Computed values

formula, symmetry, theory, computed total extent of surface states into the band gap [eV], computed in-gap extent of occupied surface states above the bulk VBM [eV], computed extent of unoccupied surface states into the band gap [eV]
Ba3Mg6Bi5Sb, "P3m1, no. 156", a search for surface states (r²SCAN), 0.00, 0.00, 0.00